WC-type TeZr, +0.8% (10-10) biaxial strain
functional: DFT-PBEsol
remark: without LO-TO splitting
highest phonon wavenumber at q = 0 (without LO–TO splitting): 205 cm^-1

HfS3SnTe [P3m1, #156], lattice parameters set to TiSnS3Te values
functional: r2SCAN+D3(BJ)
remark: without LO-TO splitting
highest phonon wavenumber at q = 0 (without LO–TO splitting): 346 cm^-1